Simulation summary

DFT (LDA) predicts that RbCl₂F (P4/mmm, tetragonal) (+1% uniaxial strain along [100]) has a cell volume per atom of 24.4 Å3/atom.

DFT (r2SCAN) predicts that CuSiP₂ (I-42d, tetragonal) has a cell volume per atom of 17.7 Å3/atom.

hybrid DFT (HSE06) predicts that InB₃N₃As (P3m1, trigonal) (remark: doubtful: it relaxed to a cell whose proportions differ from the given one's by over 8%) has a cell volume per atom of 13.3 Å3/atom.

MACE-MPA-0 (machine-learned potential) gives BeCu₂SiS₄ (I-42m, tetragonal) a cell volume per atom of 16.9 Å3/atom.

DFT-PBEsol gives YSc₂InN₄ (Pmmm, orthorhombic) a cell volume per atom of 12.4 Å3/atom.

hybrid DFT (HSE06) gives AgAl₄ (R-3m, rhombohedral) a cell volume per atom of 16.5 Å3/atom.

PBEsol+D3(BJ) predicts that SrZn₂AlGe (I4mm, tetragonal) has a cell volume per atom of 19.1 Å3/atom.

DFT-PBEsol gives Y6MoO12 (R-3) (-3% uniaxial strain along [11-20]) a cell volume per atom of 13.1 Å3/atom.